Simulation summary

* Sr$_{2}$MgRhO$_{6}$ (R$\bar{3}$, #148): GGA-PBEsol volume per atom 12 Å^3/atom
* Cu4AgAl5 (P4/mmm), +1.2% uniaxial strain along [110]: HSE06 hybrid DFT volume per atom 14 Å^3/atom
* Ba$_{3}$IrO$_{6}$ (C2/m, #12): HSE06 hybrid DFT minimum first-shell coordination distance d$_{min}$ of Ir 1.933 Å, distance from Ir to its farthest first-shell neighbor 1.936 Å
* Ni$_{9}$AuBi$_{2}$ (P4/mmm, #123), on the lattice of Ni9AuSn2: GGA-PBEsol DOS within ~0.4 eV of E$_{F}$ 1.156 states/eV per atom, spin polarization around the Fermi energy -9.02 %, maximum local spin moment 0.227 μ_B
* TiNb$_{3}$Co$_{7}$Pt (R3m, #160): PBEsol+DMFT maximum PM-phase persistent d-shell moment 0.251 μ_B, maximum instantaneous local moment of a d shell 1.759 μ_B, m*/m$_{band}$ 1.376
* Cd$_{3}$HfSe$_{2}$Br$_{6}$ (P2$_{1}$/c, #14): PET-OMat-S (machine-learned potential) bulk modulus 17 GPa
* UCu5 (F-43m): r2SCAN+SOC volume per atom 14 Å^3/atom
* Ba$_{2}$SbSnAs (P2$_{1}$/m, #11): DFT-LDA theoretical VBM–CBM gap 0.0 eV
* Yb$_{4}$Bi$_{2}$O (I4/mmm, #139): vdW-DF2 extinction coefficient k at 193 nm 1.701
* Ba$_{3}$Ga$_{2}$O$_{6}$ (I4/mmm, #139), at 10 GPa: SevenNet-l3i5+D3(BJ) (machine-learned potential) volume per atom 15 Å^3/atom
* PbCd$_{4}$Se$_{5}$ (Imm2, #44): PET-MAD-S 1.6 (machine-learned potential) lowest optical phonon frequency at Γ (imaginary shown as negative) 16.41 1/cm
* IrCu$_{3}$Al$_{3}$ (R3m, #160): HSE06 hybrid DFT theoretical VBM–CBM gap 0.0 eV
* EuPd$_{2}$Si$_{2}$ (P4/nmm, #129): HSE06 hybrid DFT DOS within ~0.2 eV of E$_{F}$ 0.396 states/eV per atom, spin polarization around the Fermi energy 5.91 %, maximum local spin moment 6.920 μ_B
* CoAgAl (P3m1, #156): HSE06 hybrid DFT (remark: doubtful) volume per atom 15 Å^3/atom
* LaBiO$_{2}$ (R$\bar{3}$m, #166): vdW-DF-C09 ΔH$_{f}$ -2.5 eV/atom
* B$_{4}$SbAs$_{3}$ (P$\bar{4}$3m, #215): r2SCAN meta-GGA calculated density 5.470 g/cc, average nearest-neighbor distance 2.113 Å, unit cell dimension a 4.909 Å, average distance from the Sb site to its 4 nearest neighbors 2.209 Å